interstitial molecular O2 in low-density amorphous InGaZnO4 (ρ = 5.53 g/cm³), charge -1, as a superoxide ion, with O bonded to Zn at 2.08 Å, Zn at 2.15 Å, and O bonded to Zn at 2.29 Å | r2SCAN meta-GGA (remark: a learned potential made the glass) | O-O bond length: 1.328 Å | highest harmonic wavenumber of the defect's atoms, with the host held: 1176 cm-1 | mean Bader charge of that O: -0.39 e
Zr segregated at the Σ3 (111)[1-10] symmetric tilt grain boundary in fcc Cu, one solute atom per 0.66 nm² | GGA-PBEsol (remark: the same calculation in r2SCAN missed its lab check) | segregation energy from a substitutional site in bulk Cu (negative if bound) (most stable site): 0.04 eV
reactant complex of the gas-phase protolysis CuCl + CH3CH(CH3)OH → Cu(CH3CH(CH3)O) + HCl, singlet | r2SCAN-D4//ωB97X-D3(BJ) (remark: not checked against measurements) | enthalpy at 298 K relative to the separated reactants: -148.2 kJ/mol
reaction Co(EtCp)* → Co(cyclo[C(CHCH3)CHCHCHCH])* + H* on Al/Co-terminated CoAl(110) | rev-vdW-DF2 (remark: the program warned about an electronic state) | C-H distance in the transition state (breaking bond): 1.75 Å | magnitude of the transition state's imaginary frequency (rigid slab): 437 cm-1 | net Bader charge on the adsorbate in the transition state: -0.58 e | zero-point correction to the forward barrier: -0.20 eV
heavily carbon-doped GaAs (F-43m, 1.4×10²¹ dopant atoms/cm³ on 6.25% of the arsenic sites), periodic array of neutral dopants, at the undoped r2SCAN lattice, no spin-orbit coupling | r2SCAN meta-GGA (remark: not checked against measurements) | Fermi level below the valence band edge (undoped host with as many holes in rigid bands): 0.348 eV | density of states at the Fermi level (undoped host with as many holes in rigid bands): 6.4e+21 per eV per cm³
pristine Ru(0001), reaction [C2H5O]* + Ru(PhEt)(Et-chd) → [C2H5O]Ru(PhEt)* + Et-chd (Ru(PhEt)(Et-chd) = (1-ethyl-1,4-cyclohexadiene)(ethylbenzene)ruthenium) at a full inhibitor layer of ethanol (bound by EtOH → C2H5O* + ½ H2; 5.7 per nm²), 1.57 nm² cell, gas at 10 Pa | transition-state theory on r2SCAN+rVV10 (remark: not checked against measurements; from a constrained structure, not a true saddle; the products lie above the transition state; with estimated vibrations) | log10 of the net rate per site in s⁻¹, ignoring competing reactions (150 °C): -28.1 | log10 of the net rate per site in s⁻¹, ignoring competing reactions (250 °C): -22.7 | log10 of the net rate per site in s⁻¹, ignoring competing reactions (350 °C): -19.1
HfSi (Pnma), off-center O on Si's site | GGA-PBEsol (remark: not checked against measurements) | formation energy relative to that of O's most stable site (extreme Hf-rich limit, where a native defect costs no energy): 0.00 eV | formation energy relative to that of O's most stable site (extreme Si-rich limit, where a native defect costs no energy): 1.23 eV | formation energy relative to that of O's most stable site (chemical potentials midway between their two extremes): 0.00 eV
SiC (P63mc), single Shockley stacking fault (4,2) on (0001), 6H polytype, Zhdanov numbers counted towards the Si face, with 2×10²⁰ free holes per cm³ | LDA on r2SCAN geometries (remark: not checked against measurements) | fault energy: 2.8 mJ/m²
MoO2F_ads on molybdenum (111) | r2SCAN+rVV10//rev-vdW-DF2 (remark: the same calculation in rev-vdW-DF2 missed its lab check on binding energies) | harmonic free energy of adsorption at 10 Pa (200 °C): -5.71 eV | harmonic free energy of adsorption at 10 Pa (300 °C): -5.40 eV | harmonic free energy of adsorption at 10 Pa (400 °C): -5.10 eV
addition reaction OsO4 + H2 → OsO2(OH)2 in the gas phase | ωB97X-D3(BJ) | Hirshfeld charge on the Os in the first reactant: 0.97 e | H-H distance (reacting bond in the second reactant): 0.76 Å | H-H Mayer bond order (reacting bond in the second reactant): 1.00
nitrogen-incorporated SiO2 on Si(110), Si dangling bond (backed by three Si, a centre of the Pb family) near the interface, 1.0 Å into the Si from interface 2 | HSE06 hybrid DFT (remark: one site in one model) | net spin moment (charge state -1): 0.00 μB | length of the Si atom's shortest bond, to Si (charge state -1): 2.345 Å | intrinsic atomic orbital (IAO) charge of the Si atom (charge state -1): -0.33 e
amorphous indium gallium zinc oxide with an atomic ratio of In:Ga:Zn = 1:3:2, Zn atom (bonded to 4 O; 3.21 Å from the defect) at an O vacancy (charge +2; the missing O was bonded to 2 In and 2 Zn; nearest metals In at 2.0 Å, In at 2.2 Å, Zn at 2.7 Å, Zn at 3.2 Å and Zn at 3.7 Å) | r2SCAN meta-GGA (remark: not checked against measurements; a learned potential made the glass; without the cell's charged background, about 0.2 eV higher per unit of positive charge; with the core hole its sign may differ) | initial-state Zn 1s binding-energy shift (relative to its element's mean in the defect-free film): 0.38 eV | initial-state Zn 1s binding-energy shift (relative to the same atom without the defect): -0.05 eV
M-phase (P21/c) Hf0.5Zr0.5O2 (100) film with 6 layers of metal ions and vacuum on both sides, Hf and Zr in alternate planes, with 1 H2O taken up on each face per 27 Å² cell | one-shot HSE06 on r2SCAN+rVV10 orbitals and geometries (remark: not checked against measurements; sensitive to the arrangement of H; the k-mesh can miss a band edge) | ionisation energy (mean of both faces): 7.69 eV | electron affinity (mean of both faces): 2.09 eV | theoretical band gap (counting any surface states): 5.58 eV
monoclinic hafnium dioxide, O-site vacancy, on the O site with 4 Hf neighbours at a mean 2.20 Å, net spin 1 μB at charge +1 and 0 μB at charge 0, in a metastable form at charge +1 | r2SCAN meta-GGA (remark: such values missed their lab check) | emission width at 0 K (electron capture at charge +1): 0.47 eV
low quartz (silicon dioxide), F in an interstitial position, charge 0, spin 1/2, about C1 symmetry, nucleus: O with 2 Si at 1.61 to 1.62 Å, 2.21 Å from the atom with the most spin | HSE06 hybrid DFT | net p spin on the atom (in its PAW sphere): 0.118 electrons
Be + B system (two neutral atoms in free space), lowest electronic state found, classical scattering by the repulsive part of the potential, by centre-of-mass energy | scalar-relativistic r2SCAN (remark: not checked against measurements) | momentum-transfer cross section (at 100 eV): 0.886 Å² | momentum-transfer cross section (at 300 eV): 0.363 Å² | momentum-transfer cross section (at 1000 eV): 0.114 Å² | momentum-transfer cross section (at 3000 eV): 0.0299 Å²